{"compound": "adsorbate-free Ru(0001)", "system": "surface Ru atom (bonded to 9 Ru, and to 2 C of the adsorbate; 0.2 Å above the adsorbate-free surface's top heavy atom) beside intact adsorbed tricarbonyl(1,3-cyclohexadiene)ruthenium, coverage 0.99 per nm²", "method": "r2SCAN on r2SCAN+rVV10 geometries", "remark": "at best metastable, as a reacted form is lower", "Bader charge of Ru (ground state) [e]": 0.15, "Bader charge of Ru (with the core hole, counting its charge) [e]": -0.14}